First-principles data

Within PBE, the lutetium aluminum boride Lu2AlB6 in #51 is found to have a modulus of elasticity in shear of 160 GPa and a Young's modulus of 370 GPa. Within r²SCAN+rVV10, (ClO2F)(ClF) in P1 is found to have a formation enthalpy of -0.4 eV/atom.